At the r²SCAN ΔSCF on r²SCAN+rVV10 geometries level, a surface Ta atom (bonded to 10 Ta, and to 3 C and Ru of the adsorbate; 0.1 Å above the adsorbate-free surface's top heavy atom) beside reacted Ru(EtCp)2 (split into C14H17Ru (on Ta) and H (on Ta)) on uncovered (110) face of tantalum (coverage 0.81 per nm²) (remark: its lab check passed, but had no case like this; other products may be lower) shows a BE(Ta 4f7/2) relative to the Fermi edge with single-line experimental calibration of 22.25 eV, an EB(Ta 4f7/2) − EB(substrate Ta 4f7/2) of 0.68 eV, an initial-state contribution to the Ta 4f7/2 core-level shift relative to the substrate peak of 0.70 eV and a Ta 4f7/2 final-state shift vs. the substrate line of -0.02 eV.
At the r²SCAN ΔSCF on r²SCAN+rVV10 geometries level, a surface Ta atom (bonded to 5 N, and to C of the adsorbate; 0.5 Å below the adsorbate-free surface's top heavy atom) beside reacted CH3F (split into CH3 (on Ta) and F (on Ta)) on clean, distorted cubic TaN(100) surface (coverage 0.65 per nm²) (remark: its lab check passed, but had no case like this; the thin slab distorts; the surface is metastable, as it has a lower form; the slab is probably too thin, so it may be 0.4 eV off; its calibration, in a metal, may not carry over; other products may be lower) shows a BE(Ta 4f7/2) relative to the Fermi edge with single-line experimental calibration of 23.80 eV.